Computed values

At the r2SCAN+rVV10 with HSE06 band edges level, a film of tetragonal NbAs(001) on tetragonal Cu2HgGeS4(001) (remark: this method failed a lab check: a barrier's change between two metals on one substrate) shows an electron barrier height of 0.416 eV and a hole barrier height of 0.667 eV.

At the r2SCAN+rVV10 with HSE06 band edges level, a film of fcc Al(111) on hexagonal Ba4Ta2O9(0001) (remark: this method failed a lab check: a barrier's change between two metals on one substrate) shows an electron barrier height of 4.75 eV and a hole barrier height of 0.853 eV.

According to r2SCAN+rVV10 with HSE06 band edges, Pnma NiSi(111) on R-3m CaGa2As2(10-14) (remark: this method failed a lab check: a barrier's change between two metals on one substrate) has an electron barrier height of 0.756 eV and a hole barrier height of -0.353 eV.

At the r2SCAN+rVV10 with HSE06 band edges level, Ru(0001) deposited on LaScO3(001) shows an electron barrier height of 2.28 eV.

According to r2SCAN with HSE06 band edges, IrGe/SiGe(110) has an electron barrier height of 0.856 eV and a hole barrier height of 0.178 eV.

At the r2SCAN+rVV10 with HSE06 band edges level, Pm-3m Ba3SnO(100) on R-3 CaSnO3(10-14) (remark: this method failed a lab check: a barrier's change between two metals on one substrate) shows an electron barrier height of 0.355 eV and a hole barrier height of 4.45 eV.

According to r2SCAN+rVV10 with HSE06 band edges, a film of bcc V(110) on rhombohedral Ga2O3(0001) (remark: this method failed a lab check: a barrier's change between two metals on one substrate) has an electron barrier height of 0.438 eV and a hole barrier height of 4.20 eV.

At the r2SCAN+rVV10 with HSE06 band edges level, Fm-3m TiN(100) on I4/mmm La2O2Te(103) (remark: this method failed a lab check: a barrier's change between two metals on one substrate) shows an electron barrier height of 1.05 eV and a hole barrier height of 1.56 eV.

According to r2SCAN+rVV10 with HSE06 band edges, a film of NiAs-type RhTe(10-10) on cubic SiGe(110) (remark: this method failed a lab check: a barrier's change between two metals on one substrate) has an electron barrier height of 0.813 eV and a hole barrier height of 0.195 eV.

According to r2SCAN+rVV10 with HSE06 band edges, Pt(001) on Li2O(110) (antifluorite structure) has an electron barrier height of 3.81 eV.

According to r2SCAN+rVV10 with HSE06 band edges, a film of hexagonal Zr(10-11) on palmierite-type Ba3V2O8(01-12), lattice match 3 (remark: this method failed a lab check: a barrier's change between two metals on one substrate) has an electron barrier height of 0.722 eV and a hole barrier height of 4.62 eV.

According to r2SCAN with HSE06 band edges, ZrSi2 on Si(110), with segregated Er (remark: this method failed a lab check: a barrier's change on adding atoms; 4f levels left out) has an electron barrier height of 0.505 eV and a hole barrier height of 0.614 eV.

According to r2SCAN+rVV10 with HSE06 band edges, Pb(111) deposited on ZrSiO4(101) has an electron barrier height of 2.66 eV.

At the r2SCAN+rVV10 with HSE06 band edges level, a film of orthorhombic Ag3Sn(100) on tetragonal HfO2(101) (remark: this method failed a lab check: a barrier's change between two metals on one substrate) shows an electron barrier height of 2.36 eV and a hole barrier height of 3.94 eV.

At the r2SCAN+rVV10 with HSE06 band edges level, a film of fcc Pt(100) on tetragonal PbClF(001) (remark: this method failed a lab check: a barrier's change between two metals on one substrate) shows an electron barrier height of 1.53 eV and a hole barrier height of 2.76 eV.

At the r2SCAN+rVV10 with HSE06 band edges level, a film of hexagonal WC(10-10) on tetragonal Si3Ge(210) [diamond structure (310)] (remark: this method failed a lab check: a barrier's change between two metals on one substrate) shows an electron barrier height of 0.288 eV and a hole barrier height of 0.537 eV.

According to r2SCAN+rVV10 with HSE06 band edges, a film of cubic ScAl3(111) on orthorhombic MgGeN2(010) (remark: this method failed a lab check: a barrier's change between two metals on one substrate) has an electron barrier height of 1.43 eV and a hole barrier height of 2.74 eV.

At the r2SCAN+rVV10 with HSE06 band edges level, a film of cubic RuAl(100) on rhombohedral GaBO3(10-11) (remark: this method failed a lab check: a barrier's change between two metals on one substrate) shows an electron barrier height of 1.94 eV and a hole barrier height of 4.37 eV.

According to r2SCAN+rVV10 with HSE06 band edges, a film of bcc Na(100) on brownmillerite Ba2In2O5(100) (remark: this method failed a lab check: a barrier's change between two metals on one substrate) has an electron barrier height of 0.293 eV and a hole barrier height of 1.89 eV.

At the r2SCAN+rVV10 with HSE06 band edges level, P63/mmc Ti(0001) on Fm-3m BaF2(111) (remark: this method failed a lab check: a barrier's change between two metals on one substrate) shows an electron barrier height of 1.46 eV and a hole barrier height of 7.37 eV.

According to r2SCAN+rVV10 with HSE06 band edges, Pt(001) on LiGaO2(010) (β-NaFeO2 structure) has an electron barrier height of 2.08 eV.

At the r2SCAN+rVV10 with HSE06 band edges level, a film of pyrite-type PdSb2(100) on rhombohedral AgInO2(01-12) (remark: this method failed a lab check: a barrier's change between two metals on one substrate) shows an electron barrier height of 0.120 eV and a hole barrier height of 1.50 eV.

At the r2SCAN+rVV10 with HSE06 band edges level, Pm-3m MgAg(110) on F-43m GaAs(110) (remark: this method failed a lab check: a barrier's change between two metals on one substrate) shows an electron barrier height of 0.720 eV and a hole barrier height of 0.586 eV.

According to r2SCAN+rVV10 with HSE06 band edges, I4/mmm WSi2(101) on Ibam SiSe2(110) (remark: this method failed a lab check: a barrier's change between two metals on one substrate) has an electron barrier height of 0.403 eV and a hole barrier height of 2.25 eV.